Within r2SCAN+D3(BJ), SnHfSSe3 [P3m1] is found to have a hole effective mass mh* harmonically averaged over directions of 0.297 m_0.
Within DFT (LDA), Si2SeS3 [P-3m1] is found to have a hole effective mass mh* harmonically averaged over directions of 0.469 m_0, a Hill shear modulus of 31.15 GPa, a Hill Young's modulus EH of 75.78 GPa, a single-crystal elastic constant C11 of 197.4 GPa, a single-crystal elastic constant C12 of 44.21 GPa and a single-crystal elastic constant C13 of 9.61 GPa.
SrLiSb [P-6m2] was studied in MVS, where its hole effective mass mh* harmonically averaged over directions equals 0.433 m_0.
Cl6Li2Re [#148] was studied in r2SCAN+rVV10 (remark: doubtful), where its hole effective mass mh* harmonically averaged over directions equals 2.229 m_0.